Simulation summary

r2SCAN meta-GGA run on tetragonal tantalum nickel boride (Ta4NiB) (space group P4/mcc, tetragonal), (201)-oriented surface, non-spin-polarized finished: workfunction = 4.0 eV